Computed values

With SCAN+rVV10, we obtain for cubic P3 Sc4 Se1 (space group Pm-3m, #221) a formation energy from the elements of -1.77 eV atom⁻¹.
Calculations on hexagonal Ag1 Na1 Te1 (space group P6<sub>3</sub>/mmc, #194) with SevenNet-l3i5 (machine-learned potential) yield a volume per atom of 27.0 A^3/atom.